Simulation summary

[r2SCAN with semicore states] InGaZnO₄ in the amorphous state, In atom (bonded to 5 O at 2.07 to 2.22 Å), pristine structure from quench run 4 (remark: such values missed their lab check, which had only other elements; a learned potential made the glass; the sign means little, as η is near 1): quadrupole coupling constant C_Q of ¹¹⁵In = 279 MHz